Task: estimate the LAK result for an O vacancy in an Ru(0001)-electrode stack of amorphous SiO₂ holding 1.1 more O per nm² (1.8 Å from the terminating plane of the electrode at interface 2, local bonding 2 Ru + 1 Si, density per area 10.5×10¹³ cm⁻²) (remark: one site in one model; not checked against measurements).
Answer: ΔEf at the gate-electrode Fermi level, O₂ molecules as reference 4.35 eV, ΔE(O at this site → O interstitial inside the metal electrode), negative if downhill 5.22 eV and energy to move O from this site to the nearer interface (negative if favorable) 1.48 eV

Q: What does r²SCAN-D4//ωB97X-D3(BJ) give for the gas-phase dissociative ionization e⁻ + Fe(CO)4(CNMe) → Fe(CO)4 + CNMe⁺ + 2 e⁻ (CNMe: methyl isocyanide) (remark: the double hybrid and the other functionals disagree; a ground state's spin is unsure)?
A: The thermochemical reaction threshold ΔE(0 K) is 13.13 eV.

Q: What does transition-state theory on HSE06-D3(BJ)//r²SCAN+rVV10 give for (dimethylamino)trimethylsilane adsorbed on Si(110) covered by a monolayer of hydrogen (one atom bound to each uppermost Si) (1.25 nm² slab cell, gas phase at 10 Pa) (remark: not checked against measurements)?
A: The log10 of the equilibrium fractional coverage by the intact molecule at 250 °C, ignoring reactions is -8.4.

Task: estimate the r²SCAN+rVV10 result for benzene adsorbed on W(110), with half a layer of O in threefold hollows (2×1) (molecular adsorption, coverage 0.88 nm⁻²) (remark: not checked against measurements).
Answer: adsorption energy E_ads (negative = exothermic) -0.71 eV